First-principles data

Crystal; Theory; Mg–C bond distance (reacting bond, first reactant) [Å]; Mg-C Mayer BO (reacting bond, reactant 1); Hirshfeld atomic charge on magnesium in reactant 1 [e]; Bond distance d(H–Cl) (reactant 2, reacting bond) [Å]; MBO(H–Cl) for the reacting bond in the second reactant
gas-phase protolysis MgCp2 + HCl → MgCpCl + CpH; ωB97X-D3(BJ); 2.32; 1.33; 0.49; 1.28; 0.99